| compound | space group | method | colour CIELAB (L*) | colour CIELAB (a*) | colour CIELAB (b*) | colour CIELAB (C*) |
|---|---|---|---|---|---|---|
| Au$_{6}$RhHf$_{2}$ | C2/m | DFT (r2SCAN) | 77 | 0.00 | 1 | 1 |
| B2 thorium monoarsenide | - | DFT (r2SCAN) | 71 | -3 | -7 | 8 |
| AlPd$_{6}$Sc$_{2}$ | R$\bar{3}$m | DFT (r2SCAN) | 80 | -1 | 0.00 | 1 |
| MnPt5Sb | P4/mmm | DFT (r2SCAN) | 84 | -1 | 1 | 1 |
| Zn$_{4}$Rh$_{4}$La$_{3}$ | Immm | DFT (r2SCAN) | 82 | 0.00 | 2 | 2 |
| CuRhZrSc | F$\bar{4}$3m | DFT (r2SCAN) | 72 | 0.00 | 15 | 15 |
| Al$_{2}$Ru$_{2}$Sc | P4/mbm | DFT (r2SCAN) | 80 | -2 | 12 | 12 |
| IrZr | P2$_{1}$/m | DFT (r2SCAN) | 77 | 3 | 1 | 3 |
| Pt$_{12}$Mg$_{3}$Sb | P4/mmm | DFT (r2SCAN) | 83 | 1 | 3 | 3 |
| CuPtYCa | Amm2 | DFT (r2SCAN) | 77 | 4 | 4 | 6 |
| Ir$_{3}$NiY$_{2}$ | R$\bar{3}$m | DFT (r2SCAN) | 81 | 1 | 0.00 | 1 |
| SnTi$_{4}$SbN$_{2}$ | P$\bar{6}$m2 | DFT (r2SCAN) | 77 | 1 | 1 | 2 |
| RhPtZnGa | F-43m | DFT (r2SCAN) | 74 | -3 | 10 | 11 |
| MoCaB$_{4}$ | P6/mmm | DFT (r2SCAN) | 72 | 1 | 3 | 3 |
| ScSmGe | I4/mmm | DFT (r2SCAN) | 75 | 2 | 4 | 5 |
| SnNi$_{10}$P$_{3}$ | P$\bar{3}$m1 | DFT (r2SCAN) | 77 | 1 | 6 | 6 |
| Ni$_{7}$GeSi$_{2}$ | I4/mmm | DFT (r2SCAN) | 81 | 1 | 8 | 8 |
| Nb$_{2}$TaO$_{6}$ | P4$_{2}$/mnm | DFT (r2SCAN) | 60 | -13 | 24 | 27 |
| Zn$_{4}$Cu$_{3}$Ca$_{2}$ | Fmmm | DFT (r2SCAN) | 87 | 0.00 | 0.00 | 0.00 |
| Pt$_{3}$Rh$_{2}$Sc$_{4}$ | C2/m | DFT (r2SCAN) | 75 | 2 | 7 | 7 |
| RuMnNbSi | F$\bar{4}$3m | DFT (r2SCAN) | 81 | -1 | 1 | 2 |
| BiLa$_{4}$Sb$_{2}$P | P2/m | r2SCAN+rVV10 | 65 | 0.00 | -5 | 5 |
| InZnZr | P6$_{3}$/mmc | DFT (r2SCAN) | 73 | 3 | 2 | 3 |
| Au$_{5}$Pt$_{3}$ | P2/m | DFT (r2SCAN) | 84 | 1 | 6 | 7 |